Simulation summary

With r2SCAN+rVV10, we obtain for tetragonal (P42/nmc) Hf0.5Zr0.5O2 with Sm on 18.8% of the cation sites and compensating vacancies on 4.69% of the O sites (stress-free, one quasi-random Hf13Zr13Sm6O61 cell) (remark: the tetragonal cell is distorted, and is tetragonal only on average; nearer to cubic than to tetragonal) a mean BEC of Sm of 4.08 e, a mean BEC of Hf of 5.25 e, a mean BEC of Zr of 5.36 e and a mean BEC of O of -2.66 e. Calculations on t-phase HfO$_2$ (P42/nmc) with 18.8% Sm (cation-site basis) and 4.69% compensating O vacancies (O-site basis) (fully relaxed Hf$_{26}$Sm$_6$O$_{61}$ supercell, one special quasi-random structure) with r2SCAN+rVV10 (remark: the tetragonal cell is distorted, and is tetragonal only on average; the cell is held, and may deform if free; nearer to cubic than to tetragonal) yield a mean BEC of Sm of 4.07 e, a mean BEC of Hf of 5.22 e and a mean BEC of O of -2.63 e. Calculations on t-phase Hf$_{0.5}$Zr$_{0.5}$O$_2$ (P42/nmc) with 6.25% Sm (cation-site basis) and 1.56% compensating O vacancies (O-site basis) (fully relaxed Hf$_{15}$Zr$_{15}$Sm$_2$O$_{63}$ supercell, one special quasi-random structure) with r2SCAN+rVV10 (remark: the tetragonal cell is distorted, and is tetragonal only on average) yield a mean BEC of Sm of 4.08 e, a mean BEC of Hf of 5.24 e, a mean BEC of Zr of 5.38 e and a mean BEC of O of -2.66 e. With r2SCAN+rVV10, we obtain for t-phase HfO$_2$ (P42/nmc) with 12.5% Sm (cation-site basis) and 3.12% compensating O vacancies (O-site basis) (fully relaxed Hf$_{28}$Sm$_4$O$_{62}$ supercell, one special quasi-random structure) (remark: the tetragonal cell is distorted, and is tetragonal only on average; nearer to cubic than to tetragonal) a mean BEC of Sm of 4.10 e, a mean BEC of Hf of 5.21 e and a mean BEC of O of -2.62 e. With r2SCAN+rVV10, we obtain for polar Pca2₁ ZrO$_2$ containing Sm on 6.25% of cation sites together with compensating O-site vacancies on 1.56% of O sites (fully relaxed Zr$_{30}$Sm$_2$O$_{63}$ supercell, one special quasi-random structure) a mean BEC of Sm of 4.11 e, a mean BEC of Zr of 5.35 e and a mean BEC of O of -2.68 e.